formula & space group & case & functional & result \\
\hline
TmAl3 & Pm-3m & - & PBEsol+SOC & density of states within about 0.4 eV of the Fermi energy 1.778 states/eV per atom; maximum local spin moment 1.156 μB; max. abs. orbital moment on a single atom 2.034 μB \\
tetragonal ordered Zr$_{0.5}$Ti$_{0.5}$Al$_3$ & #129 & 2/2 superlattice & PBEsol & density of states within about 0.4 eV of the Fermi energy 0.326 states/eV per atom \\
NbPtSi & Pnma & - & r²SCAN & density of states within about 0.4 eV of the Fermi energy 0.526 states/eV per atom \\
orthorhombic tantalum titanium silicide TaTiSi$_4$ & #22 & 1/1 superlattice & SOGGA & density of states within about 0.4 eV of the Fermi energy 0.278 states/eV per atom \\
tetragonal ordered Mo$_{0.5}$W$_{0.5}$V$_4$ & #83 & 1/1 superlattice & WC & density of states within about 0.4 eV of the Fermi energy 1.348 states/eV per atom \\
Sr4Pt2AuZn & P-6m2 & - & EV93 & density of states within about 0.4 eV of the Fermi energy 0.604 states/eV per atom \\
Co2Zn2SnGe & Cm & 2 + 2 superlattice & r²SCAN & density of states within about 0.4 eV of the Fermi energy 0.566 states/eV per atom \\
hexagonal La$_2$AuZnSiGe & #187 & 1/1 superlattice & PBEsol & density of states within about 0.4 eV of the Fermi energy 0.672 states/eV per atom \\
ZrTiMn2Co2 & Imm2 & 1 + 1 superlattice & PBEsol & density of states within about 0.4 eV of the Fermi energy 1.226 states/eV per atom; degree of spin polarisation around E$_F$ -4.09 %; G$_{VRH}$ 79.08 GPa; E$_{Hill}$ 209.7 GPa; highest phonon frequency at q = 0 for the cell used in the calculation 338.4 cm-1; maximum local spin moment 0.712 μB \\
hexagonal lutetium selenide LuSe & #194 & - & LDA & density of states within about 0.4 eV of the Fermi energy 0.367 states/eV per atom \\
MnCu2Ag2ZnAl2 & P4mm & 1 + 1 superlattice & PBEsol & density of states within about 0.4 eV of the Fermi energy 0.366 states/eV per atom; degree of spin polarisation around E$_F$ -23.30 %; maximum local spin moment 3.388 μB \\
TaNbMn2Fe2 & Imm2 & 1 + 1 superlattice & r²SCAN & density of states within about 0.4 eV of the Fermi energy 1.336 states/eV per atom \\